First-principles data

| crystal | symmetry | method | cell volume per atom [Å3/atom] |
|---|---|---|---|
| CsSr2BiO5 | Immm, no. 71 | r2SCAN meta-GGA | 17.6 |